We ran DFT (PBEsol) on a neutral aluminum-on-arsenic antisite (site 6 of 7) in ordered Ga0.375Al0.625As0.875Sb0.125 [Cm, #8] (supercell of 32 atoms) (remark: doubtful: the moment doesn't fit the electron count, so bands are partly filled on this k-mesh) and found that its net spin moment of the cell is 0.766 μB and its largest spin moment on one atom is 0.116 μB. We ran PBEsol+SOC on an iron-for-silicon substitution in orthorhombic SiS2 [Ibam, #72] (substitution level 1/16) and found that its net spin moment of the cell is 3.984 μB, its largest spin moment on one atom is 2.886 μB and its largest orbital moment on one atom, in size is 0.043 μB. When Nb substituting for Ca in CaF2 [Fm-3m] (12.5% Nb) is calculated with mTASK (remark: doubtful: a missing or small moment may come from starting with too little spin, or none), the net spin moment of the cell is 1 μB and the largest spin moment on one atom is 0.820 μB. When a tin-for-silicon substitution in Sr3VSi2O8 [P-3m1, #164] (substitution level 1/6) is calculated with r2SCAN+D3(BJ)-ATM, the net spin moment of the cell is 9 μB and the largest spin moment on one atom is 2.279 μB.